DFT results

optB88-vdW predicts that Ag2SnS2Te [Imm2] has a volume of 28.3 Å³ per atom.